Simulation summary

compound, case, method, remark, result
a-In–Ga–Zn–O with cation ratio In:Ga:Zn = 1:1:2, "O vacancy with one H 4.0 Å away (charge 0; as H on metal; the missing O was bonded to 2 In and 2 Zn; the metals nearest to the vacant site are Ga at 1.8 Å, In at 2.0 Å, Zn at 2.1 Å, Zn at 2.8 Å and Zn at 3.3 Å)", HSE06 on r2SCAN geometries, not checked against measurements; a learned potential made the glass; this form is never the stable one in HSE06, "standard deviation of the whole ESR pattern from In, Ga and H hyperfine splittings 83.2 mT; standard deviation of the whole ESR pattern from In, Ga and H hyperfine splittings (without the nucleus that adds most) 33.8 mT; participation ratio of the spin (as a share of a cell of about 160 atoms) 0.057"
low-density a-InGaZnO4 (ρ = 4.75 g/cm³), "O vacancy holding one H (charge 0; as H on metal; the missing O was bonded to 3 In; nearest metals In at 2.2 Å, In at 2.3 Å, In at 2.4 Å, Zn at 3.2 Å and In at 3.7 Å)", r2SCAN, not checked against measurements; a learned potential made the glass; it may ionize in a larger cell; this form is never the stable one in HSE06, "standard deviation of the whole ESR pattern from In, Ga and H hyperfine splittings 50.0 mT; standard deviation of the whole ESR pattern from In, Ga and H hyperfine splittings (without the nucleus that adds most) 19.0 mT; participation ratio of the spin (as a share of a cell of about 170 atoms) 0.034"
a-In–Ga–Zn–O with cation ratio In:Ga:Zn = 1:4:1, "O vacancy holding one H (charge 0; as H on metal; the missing O was bonded to 2 Ga and 1 Zn; nearest metals Ga at 1.8 Å, Ga at 1.9 Å, Zn at 2.1 Å, Zn at 3.5 Å and In at 3.7 Å)", r2SCAN, not checked against measurements; a learned potential made the glass; it may ionize in a larger cell; this form is never the stable one in HSE06, "standard deviation of the whole ESR pattern from In, Ga and H hyperfine splittings 121.0 mT; standard deviation of the whole ESR pattern from In, Ga and H hyperfine splittings (without the nucleus that adds most) 51.4 mT; participation ratio of the spin (as a share of a cell of about 170 atoms) 0.032"
non-crystalline In-Ga oxide of metal composition In:Ga = 3:1, "O vacancy (charge +1; the missing O was bonded to 2 In and 1 Ga; nearest metals Ga at 1.7 Å, In at 2.3 Å, In at 2.4 Å, In at 3.1 Å and Ga at 3.5 Å)", LAK on r2SCAN geometries, not checked against measurements; a learned potential made the glass; this form is never the stable one in HSE06, "standard deviation of the whole ESR pattern from In, Ga and H hyperfine splittings 73.0 mT; standard deviation of the whole ESR pattern from In, Ga and H hyperfine splittings (without the nucleus that adds most) 10.3 mT; participation ratio of the spin (as a share of a cell of about 180 atoms) 0.038"
non-crystalline In-Ga oxide of metal composition In:Ga = 1:2, "O vacancy with one H 3.7 Å away (charge 0; as H on metal; the missing O was bonded to 3 Ga; the metals nearest to the vacant site are Ga at 1.8 Å, Ga at 1.9 Å, In at 2.7 Å, Ga at 2.9 Å and Ga at 3.8 Å)", r2SCAN, not checked against measurements; a learned potential made the glass; this form is never the stable one in HSE06, "standard deviation of the whole ESR pattern from In, Ga and H hyperfine splittings 106.7 mT; standard deviation of the whole ESR pattern from In, Ga and H hyperfine splittings (without the nucleus that adds most) 19.7 mT; participation ratio of the spin (as a share of a cell of about 180 atoms) 0.033"
a-In–Ga–Zn–O with cation ratio In:Ga:Zn = 1:3:2, "O vacancy with one H 2.4 Å away (charge 0; as H on metal; the missing O was bonded to 2 In, 1 Ga and 1 Zn; the metals nearest to the vacant site are In at 2.0 Å, In at 2.1 Å, Ga at 2.2 Å, Zn at 2.5 Å and Zn at 3.6 Å)", r2SCAN, not checked against measurements; a learned potential made the glass; this form is never the stable one in HSE06, "standard deviation of the whole ESR pattern from In, Ga and H hyperfine splittings 473.5 mT; standard deviation of the whole ESR pattern from In, Ga and H hyperfine splittings (without the nucleus that adds most) 77.4 mT; participation ratio of the spin (as a share of a cell of about 170 atoms) 0.039"
non-crystalline Ga-Zn oxide of metal composition Ga:Zn = 2:1, "O vacancy (charge +1; the missing O was bonded to 3 Ga; nearest metals Ga at 1.6 Å, Ga at 2.1 Å, Ga at 2.2 Å, Ga at 3.1 Å and Zn at 3.3 Å)", LAK on r2SCAN geometries, not checked against measurements; a learned potential made the glass; this form is never the stable one in HSE06, "standard deviation of the whole ESR pattern from In, Ga and H hyperfine splittings 89.9 mT; standard deviation of the whole ESR pattern from In, Ga and H hyperfine splittings (without the nucleus that adds most) 9.8 mT; participation ratio of the spin (as a share of a cell of about 170 atoms) 0.037"
a-In–Ga–Zn–O with cation ratio In:Ga:Zn = 1:1:4, "O vacancy with one H 2.2 Å away (charge 0; as H on metal; the missing O was bonded to 4 Zn; the metals nearest to the vacant site are Zn at 1.5 Å, Zn at 2.3 Å, Zn at 2.9 Å, Zn at 3.1 Å and Zn at 3.2 Å)", r2SCAN, not checked against measurements; a learned potential made the glass; it may ionize in a larger cell; this form is never the stable one in HSE06, "standard deviation of the whole ESR pattern from In, Ga and H hyperfine splittings 8.3 mT; standard deviation of the whole ESR pattern from In, Ga and H hyperfine splittings (without the nucleus that adds most) 7.2 mT; participation ratio of the spin (as a share of a cell of about 160 atoms) 0.053"
amorphous In-Ga-Zn oxide (In:Ga:Zn = 10:1:1), O vacancy holding one H (charge 0; with one electron trapped on metals), LAK on r2SCAN geometries, not checked against measurements; a learned potential made the glass; such forms are almost never the stable ones; most sites may ionize in a larger cell; some sites have a separate and much higher structure than the next lower charge's, "standard deviation of the whole ESR pattern from In, Ga and H hyperfine splittings (mean over 6 sites) 512.6 mT; standard deviation of the whole ESR pattern from In, Ga and H hyperfine splittings (lowest of 6 sites) 262.3 mT; standard deviation of the whole ESR pattern from In, Ga and H hyperfine splittings (highest of 6 sites) 725.3 mT; scatter (1σ) of the standard deviation of the whole ESR pattern from In, Ga and H hyperfine splittings (over 6 sites) 184.0 mT"